Calculated properties

Q: What does r2SCAN meta-GGA give for F2 La2 P1 [#164]?
A: The specific surface energy of the easiest face in its most favourable termination is 0.49 J/m² and the WF of the most easily formed facet in its most stable termination is 1.99 eV.

Q: What does r2SCAN meta-GGA give for CsSc4Se6 [Pmm2]?
A: The specific surface energy of the easiest face in its most favourable termination is 0.19 J/m² and the WF of the most easily formed facet in its most stable termination is 0.80 eV.

Task: estimate the r2SCAN meta-GGA result for Au5 Ba3 Mg1 [#59].
Answer: specific surface energy of the easiest face in its most favourable termination 0.33 J/m² and WF of the most easily formed facet in its most stable termination 2.03 eV

Task: estimate the r2SCAN meta-GGA result for C1 Hg1 Sc3 [#221].
Answer: specific surface energy of the easiest face in its most favourable termination 1.04 J/m² and WF of the most easily formed facet in its most stable termination 3.13 eV

Q: What does r2SCAN+rVV10 give for C1 Ca1 N6 O1 Y6 Zr1 [#123]?
A: The specific surface energy of the easiest face in its most favourable termination is 0.91 J/m² and the WF of the most easily formed facet in its most stable termination is 1.42 eV.

Q: What does r2SCAN meta-GGA give for B8 Pt1 Ti5 [#187] (element: Pt)?
A: The specific surface energy of the easiest face in its most favourable termination is 1.80 J/m², the WF of the most easily formed facet in its most stable termination is 4.29 eV and the plan-view Pt share of the lowest-surface-energy plane is 98 %.

Task: estimate the r2SCAN meta-GGA result for Ca1 Hf3 N4 [#194].
Answer: specific surface energy of the easiest face in its most favourable termination 1.82 J/m² and WF of the most easily formed facet in its most stable termination 3.26 eV

Task: estimate the r2SCAN meta-GGA result for Nb3 Ni8 Pd1 [#139] (element: Pd).
Answer: specific surface energy of the easiest face in its most favourable termination 2.18 J/m², WF of the most easily formed facet in its most stable termination 4.86 eV and plan-view Pd share of the lowest-surface-energy plane 80 %